Within GGA-PBEsol, tin mercury sulfide (Sn₂HgS₃) (#139) is found to have a stiffness matrix element C33 of 98.77 GPa, a stiffness matrix element C44 of 10.24 GPa, a Hill-averaged Poisson ratio of 0.360, a longitudinal wave velocity of the polycrystalline aggregate of 3.740 km/s, an aggregate shear-wave velocity V_S of 1.750 km/s and a Debye temperature from elastic wave velocities of 208.1 K.

the Ta-Ir compound TaIr₂ (#65) was studied in GGA-PBEsol, where its calculated energy gap equals 0.00 eV.

Within PBEsol+DMFT, BaNbNiAs2 (I-4m2) is found to have a largest long-lived d-shell local moment in the paramagnetic state of 0.269 μ_B and a maximum equal-time d-shell moment of 1.761 μ_B.

a (112̄0)-oriented Ge₆SiC surface (#160) (7.6 Å film) was studied in PET-OMAD-S (machine-learned potential), where its surface energy γ equals 0.83 J/m2.

Within r²SCAN, Sb substituting for Te in FrTe (Pbam) (1 in 16) is found to have a calculated max. energy gap near E_F of 0.440 eV and a calculated occupied-unoccupied gap of 0.440 eV.

Within r²SCAN, the (110) surface plane of Ca-La-Zn compound CaLaZn (#107) (12.7 Å film) is found to have a surface energy γ of 0.72 J/m2.

Within r²SCAN, the (001) surface plane of Zr-Cu compound Zr₈Cu (#139) (8.4 Å film) is found to have a density of states N(E) averaged over approximately E_F ± 0.2 eV of 0.959 states/eV per atom.

The (112̄0) surface plane of zirconium nickel germanide (ZrNiGe) (#186) (8.1 Å film) was studied in HSE, where its work function φ equals 4.04 eV.

A lead dopant on a bismuth site (Pb_Bi) in Bi-Pd compound Bi₂Pd (#205) (1 in 16) was studied in r²SCAN, where its unit cell dimension a equals 6.772 Å, its average distance from the dopant site to its 4 nearest neighbors equals 2.881 Å and its volumetric strain based on volume per atom equals -0.015 %.

Within TASK, manganese cobalt silicide (Mn₂Co₃Si) (#65) is found to have a magnetic moment of 1.62 μB per atom.

the Mo-Ir-Al compound MoIr₂Al (#123) was studied in GGA-PBEsol, where its incompressibility equals 289 GPa.

3R-copper(I) aluminate was studied in HSE, where its calculated max. energy gap near E_F equals 3.522 eV and its calculated occupied-unoccupied gap equals 3.522 eV.

Ba substituting for Sr in Na2SrO2 (P-3m1) (1 in 6) was studied in PET-OMat-S (machine-learned potential), where its ΔE_sub equals 0.58 eV.

Within DFT-LDA, a selenium dopant on a tellurium site (Se_Te) (5-fold site) in tantalum cobalt telluride (TaCoTe₂) (#14) (1 in 16) (remark: doubtful: it includes the strain energy of another functional's geometry) is found to have a ΔE_sub of -0.48 eV.

The (001) surface plane of Pd-Ag-Zn compound Pd₃AgZn (#12) (7.0 Å film) was studied in r²SCAN+SOC (remark: doubtful: it includes the strain energy of another functional's geometry), where its surface energy γ equals 1.46 J/m2.

copper thallium aluminum sulfide (Cu₂TlAlS₄) (#82) was studied in HSE, where its direction-averaged hole mass m_h (harmonic mean) equals 0.428 m₀.

SnPb3Se2Te2 (Imm2) was studied in r²SCAN, where its strong-absorption edge at α = 10 × 10⁴ cm⁻¹ equals 1.292 eV, its 589 nm reflectivity equals 58.51 %, its refractive index at 589 nm equals 5.902, its Im(ñ) at 589 nm equals 3.044, its refractive index at 193 nm equals 1.157 and its Im(ñ) at 193 nm equals 1.323.

a (010)-oriented Sc₃RhGaAl₂Sn₂ surface (#38) (17.9 Å film) was studied in r²SCAN+rVV10, where its density of states N(E) averaged over approximately E_F ± 0.2 eV equals 0.367 states/eV per atom.

Within r²SCAN, Cu2ZnAlSe4 (I-42m) is found to have a density of states N(E) averaged over approximately E_F ± 0.4 eV of 0.501 states/eV per atom.

A neutral H interstitial in GeSi11 (R3) (48-atom cell, Si-rich) was studied in GGA-PBEsol, where its ΔE_f equals 1.44 eV.

Within GGA-PBEsol, a calcium dopant on an iron site (Ca_Fe) (next to 4 Al and 4 Fe) in D03 triiron aluminide (1 in 24) is found to have a density of states N(E) averaged over approximately E_F ± 0.4 eV of 0.970 states/eV per atom, a spin polarization P close to the Fermi level of -28.49 %, a M_tot per cell of 44.41 μ_B and a largest local magnetic moment (spin contribution) of 2.381 μ_B.

The (11-20) surface of CdZn2S3 (R3m) (3.9 Å film) was studied in HSE, where its calculated energy gap equals 3.72 eV.

Within r²SCAN+D3(BJ)-ATM+SOC, the Pt-Hf-In compound Pt₁₂HfIn₇ (#187) (close pair) (remark: doubtful: it includes the strain energy of another functional's geometry) is found to have a pair interaction energy (negative = attractive) of -0.157 eV.

The (010) surface plane of Hf-Zr-Ru compound Hf₅ZrRu₆ (#65) (6.8 Å film) was studied in r²SCAN (remark: doubtful), where its density of states N(E) averaged over approximately E_F ± 0.2 eV equals 0.655 states/eV per atom.

Within GGA-PBEsol, a neutral tellurium vacancy (V_Te) (3-fold site) in a sheet of Te₂Se (48-atom cell, Se-rich) is found to have a ΔE_f of 0.86 eV.

Within r²SCAN+D4, a 2D sheet of In₄Se₃S (remark: doubtful) is found to have an ionization potential of 6.35 eV.

CsKTeCl₄I₂ (#119) was studied in HSE, where its strong-absorption edge at α = 10 × 10⁴ cm⁻¹ equals 2.651 eV, its 589 nm reflectivity equals 17.38 %, its refractive index at 589 nm equals 2.430, its Im(ñ) at 589 nm equals 0.000, its refractive index at 193 nm equals 1.246 and its Im(ñ) at 193 nm equals 1.115.

An aluminum dopant on a zinc site (Al_Zn) (next to 3 S and 1 Te) in Cd₂Zn₂S₃Te (#6) (1 in 8) was studied in r²SCAN, where its ΔE_sub equals 0.75 eV.

Within EAM (force field), Ag2Cu7 (C2/m) is found to have a G_H of 38.18 GPa, an E_Hill of 104.8 GPa, a Hill-averaged Poisson ratio of 0.372, a longitudinal wave velocity of the polycrystalline aggregate of 4.482 km/s, an aggregate shear-wave velocity V_S of 2.025 km/s and a Debye temperature from elastic wave velocities of 288.5 K.

TiCrN (P4/nmm) was studied in PET-OMat-S (machine-learned potential) (remark: without LO-TO splitting), where its top zone-centre optical mode equals 614 cm-1.

A sodium dopant on a cadmium site (Na_Cd) in stannite copper cadmium germanium selenide (#121) (1 in 4) was studied in r²SCAN-L (remark: doubtful: it includes the strain energy of another functional's geometry), where its ΔE_sub equals -0.48 eV.

The (101) surface of Y2Au2Bi (P4/mbm) (10.3 Å film) was studied in r²SCAN+rVV10, where its surface energy γ equals 1.24 J/m2.